r2SCAN+rVV10 gives a Ca(110) (Fm-3m)/ZnO(11-20) (P6<sub>3</sub>mc) stack (remark: this method failed a lab check: work of separation) an ideal work of separation of 3.42 J m⁻².

r2SCAN+rVV10 gives a RuAl(111) (Pm-3m)/MoO<sub>2</sub>(101) (P4<sub>2</sub>/mnm) stack an ideal work of separation of 3.28 J m⁻² and a shortest distance across the interface of 1.89 Å.

r2SCAN+rVV10 gives a WN(10-12) (P-6m2)/Ge(100) (Fd-3m) stack (remark: this method failed a lab check: work of separation) an ideal work of separation of 2.70 J m⁻².

r2SCAN+rVV10 predicts that a WC(10-10) (P-6m2)/Ca<sub>3</sub>PN(100) (Pm-3m) stack, coincidence cell 2 (remark: this method failed a lab check: work of separation) has an ideal work of separation of 1.94 J m⁻².

r2SCAN+rVV10 predicts that a MoO<sub>2</sub>(100) (P4<sub>2</sub>/mnm)/SrSiO<sub>3</sub>(10-1) (C2/c) stack (remark: this method failed a lab check: work of separation) has an ideal work of separation of 0.971 J m⁻².

r2SCAN+rVV10 predicts that a NbGa<sub>3</sub>(001) (I4/mmm)/Rh(100) (Fm-3m) stack has an ideal work of separation of 5.38 J m⁻², a shortest distance across the interface of 2.58 Å and a work function difference (film minus the substrate) of -0.800 eV.

r2SCAN+rVV10 gives a PaN(100) (Fm-3m)/Cu(100) (Fm-3m) stack an ideal work of separation of 2.44 J m⁻², a shortest distance across the interface of 3.06 Å and a work function difference (film minus the substrate) of -2.01 eV.

r2SCAN+rVV10 predicts that a MgO(100) (Fm-3m)/BaCu<sub>2</sub>O<sub>2</sub>(001) (I4<sub>1</sub>/amd) stack, coincidence cell 2 has an ideal work of separation of 0.811 J m⁻², a shortest distance across the interface of 2.10 Å and a potential step due to the interface dipole of 0.922 eV.

r2SCAN+rVV10 gives a Pt<sub>2</sub>Si(101) (I4/mmm)/Ti<sub>5</sub>Al<sub>2</sub>C<sub>3</sub>(0001) (R-3m) stack an ideal work of separation of 4.32 J m⁻², a shortest distance across the interface of 2.46 Å and a work function difference (film minus the substrate) of 0.229 eV.

r2SCAN+rVV10 gives an AgAlTe<sub>2</sub>(101) (I-42d)/ZrGeO<sub>4</sub>(112) (I4<sub>1</sub>/a) stack an ideal work of separation of 1.02 J m⁻², a shortest distance across the interface of 1.75 Å and a potential step due to the interface dipole of 0.0637 eV.

r2SCAN+rVV10 gives a Cr<sub>3</sub>C(010) (Pnma)/Ru(0001) (P6<sub>3</sub>/mmc) stack an ideal work of separation of 6.16 J m⁻², a shortest distance across the interface of 2.35 Å and a work function difference (film minus the substrate) of -1.04 eV.

r2SCAN+rVV10 predicts that Rh(001) on TiO2(001) (brookite structure) (remark: this method failed a lab check: a work of adhesion's change between two substrates) has an ideal work of separation of 1.68 J m⁻², a work of adhesion (capped at twice the metal surface energy) of 1.68 J m⁻² and a wetting angle of 117 °.

r2SCAN+rVV10 gives a ScS(100) (Fm-3m)/Th<sub>2</sub>N<sub>2</sub>Te(103) (I4/mmm) stack (remark: this method failed a lab check: work of separation) an ideal work of separation of 0.923 J m⁻².

r2SCAN+rVV10 predicts that a BaNb<sub>4</sub>O<sub>6</sub>(001) (P4/mmm)/TiAl<sub>3</sub>(001) (I4/mmm) stack has an ideal work of separation of 2.03 J m⁻², a shortest distance across the interface of 2.04 Å and a work function difference (film minus the substrate) of -0.982 eV.

r2SCAN+rVV10 gives P63mc ZnS(10-10) [4H polytype] on P4mm PbTiO3(100) an ideal work of separation of 0.881 J m⁻², a shortest distance across the interface of 1.99 Å and a potential step due to the interface dipole of 1.20 eV.

r2SCAN+rVV10 gives a BeTe(110) (F-43m)/NaCl(110) (Fm-3m) stack, coincidence cell 4 an ideal work of separation of 0.285 J m⁻², a shortest distance across the interface of 2.00 Å and a potential step due to the interface dipole of 2.07 eV.

r2SCAN+rVV10 predicts that a WSi<sub>2</sub>(110) (I4/mmm)/Rh<sub>2</sub>P(111) (Fm-3m) stack has an ideal work of separation of 3.82 J m⁻², a shortest distance across the interface of 2.38 Å and a work function difference (film minus the substrate) of -0.381 eV.

r2SCAN+rVV10 gives a LaRu<sub>2</sub>(110) (Fd-3m)/Ga<sub>2</sub>O<sub>3</sub>(01-12) (R-3c) stack (remark: this method failed a lab check: work of separation) an ideal work of separation of 2.26 J m⁻².

r2SCAN+rVV10 gives a NdB<sub>6</sub>(111) (Pm-3m)/WC(11-20) (P-6m2) stack an ideal work of separation of 3.38 J m⁻², a shortest distance across the interface of 1.65 Å and a work function difference (film minus the substrate) of -0.635 eV.

r2SCAN+rVV10 gives a BeS(110) (F-43m)/GaP(110) (F-43m) stack an ideal work of separation of 0.206 J m⁻², a shortest distance across the interface of 2.19 Å and a potential step due to the interface dipole of -0.136 eV.

r2SCAN+rVV10 gives a Pd(111) (Fm-3m)/LaRh<sub>2</sub>(111) (Fd-3m) stack an ideal work of separation of 3.35 J m⁻², a shortest distance across the interface of 2.58 Å and a work function difference (film minus the substrate) of 2.33 eV.

r2SCAN+rVV10 predicts that I4/mmm In(101) on P63/mcm Zr5Si3(10-10), fit 2 has an ideal work of separation of 2.72 J m⁻², a shortest distance across the interface of 2.66 Å and a work function difference (film minus the substrate) of 0.403 eV.

r2SCAN+rVV10 gives Fm-3m Pb(110) on R-3 CaPtF6(11-20), fit 2 (remark: this method failed a lab check: work of separation) an ideal work of separation of 1.16 J m⁻².

r2SCAN+rVV10 gives a Mo<sub>2</sub>GaC(0001) (P6<sub>3</sub>/mmc)/K<sub>2</sub>PtS<sub>2</sub>(011) (Immm) stack (remark: this method failed a lab check: work of separation) an ideal work of separation of 1.29 J m⁻².